DFT results

At the r²SCAN level, the Li$_\text{Zn}$-Mg$_\text{Zn}$ associate in wurtzite ZnO (charge -1) (remark: such values missed their lab check, which had only other elements) shows an initial-state Zn 2p binding-energy shift from the perfect crystal (mean over 2 atoms 2.7 Å from the defect's centre) of -0.53 eV, an initial-state Zn 2p binding-energy shift from the perfect crystal (mean over 2 atoms 2.8 Å from the defect's centre) of -0.49 eV, an initial-state Zn 2p binding-energy shift from the perfect crystal (one atom 3.9 Å from the defect's centre) of -0.47 eV and an initial-state Zn 2p binding-energy shift from the perfect crystal (mean over 2 atoms 4.6 Å from the defect's centre) of -0.48 eV.